Computed values

At the r2SCAN level, Li2Si3B2O10 in C2 shows a crystal density of 2.70 g/cm³, a ΔE vs. competing phases of 20 meV/atom and a cohesion energy of 6.21 eV per atom. At the r²SCAN+rVV10 level, Cs4MgGe3Cl12 in R3m shows a crystal density of 3.44 g/cm³, a ΔE vs. competing phases of 19 meV/atom and a cohesion energy of 3.41 eV per atom. According to r2SCAN, Zn2Pt3O8 in R-3m has a crystal density of 9.34 g/cm³, a ΔE vs. competing phases of 97 meV/atom and a cohesion energy of 4.14 eV per atom. At the r²SCAN+rVV10 level, Pd4Zn3I in I4/mmm shows a crystal density of 9.03 g/cm³, a ΔE vs. competing phases of 58 meV/atom, a cohesion energy of 3.53 eV per atom and an electronic DOS g(EF) of 0.33 per eV per atom.